[RPA@r2SCAN] hexagonal TiN (P63/mmc, no. 194), initial structure: P63/mmc: energy relative to the rocksalt structure = 180.6 meV/atom
[RPA@r2SCAN] SrTe (P63/mmc): energy relative to the rocksalt structure = 60.61 meV/atom
[LDA] orthorhombic CaO (Cmcm, no. 63): energy relative to the rocksalt structure = 99.84 meV/atom
[BLYP] MgO (F-43m): energy relative to the rocksalt structure = 44.20 meV/atom